We ran HSE06 + spin-orbit coupling on an AlAs₀.₀₆₂₅P₀.₉₃₇₅/ZnS₀.₅Te₀.₅ heterostructure grown on GaAs₀.₇₂P₀.₂₈(110) and found that its hole barrier from the first layer into the second is -0.415 eV, its calculated first layer's gap is 2.09 eV and its calculated second layer's gap is 2.21 eV.
When GaS(0001)/GaGeTe(0001) is calculated with r2SCAN+rVV10 with HSE06 band edges, the valence offset (film less substrate) is -1.41 eV and the conduction offset (film less substrate) is 0.0600 eV.